Computed values

compound  space group  case  theory  VBM depth below vacuum [eV]
RbSrSb(101) surface  P4/nmm  thickness t = 9.3 Å  rSCAN  2.9
RbMgAgTe<sub>2</sub>  -  (100) slab, about 9 Å thick, with selenium in place of the outermost tellurium  HSE06 hybrid DFT  4.5
ordered AlAs<sub>0.25</sub>Sb<sub>0.75</sub>(11-20) surface  P3m1  thickness t = 8.5 Å  HSE06 hybrid DFT  5.5
Ga2PAs  -  (110) film, about 10 Å thick  HISS  5.4